Calculated properties

- CoIrAgCu (P3m1), lattice fixed to that of RuIrAgCu: PBE (remark: doubtful) magnetic moment 0.61 μ_B/atom
- LiNiInF₆ (P3̄1c): r2SCAN magnetic moment 0.22 μ_B/atom
- LaMnPS (P4/nmm): PW91 magnetic moment 0.43 μ_B/atom
- MoSn₃S₈ (R3̄m): RPBE (remark: doubtful: the run may have ended in a false, metastable or unconverged electronic or spin state) magnetic moment 0.00 μ_B/atom